Computed values

According to transition-state theory on rev-vdW-DF2//r2SCAN+rVV10 (no better than guessing on published processes), the initial uptake of tetrakis(ethylmethylamido)hafnium with no inhibitor on H-terminated Si(110), one H per uppermost Si atom, vs. non-crystalline SiO2 with 4.1 OH per nm² (precursor at 10 Pa) (remark: this method missed its lab check on sticking probabilities; first steps on ideal surfaces, not a film's selectivity; one patch of a glass that a learned potential made; the slab has a lower form; this approach missed its lab check on selectivity; uptake on H-terminated Si(110) may be too high; uptake on SiO2 may be too high) has a log10 of the uptake rate on H-terminated Si(110) over that on SiO2 at 150 °C of -7.6, a log10 of the uptake rate on H-terminated Si(110) over that on SiO2 at 250 °C of -7.4 and a log10 of the uptake rate on H-terminated Si(110) over that on SiO2 at 350 °C of -7.3.